[HSE06@PBE] InI, 2D sheet: ionization energy = 5.3 eV
[PET-OMat-S (machine-learned potential)] CdSn₃S₃Te (Pmm2): E_f = -0.4 eV/atom
[PBE+SOC] TaW₂Nb (F4̄3m): electronic DOS in a window of about ±0.2 eV centered on the Fermi energy = 0.694 states/eV per atom, average Fermi velocity = 6.636 10⁵ m/s
[r2SCAN] Cu₂CN₂ (I4/mmm), (100)-plane biaxial strain: -1.5%: strain energy Es = 2.745 meV/atom, direction-averaged in-plane stress σip (positive for tension) = -2.413 GPa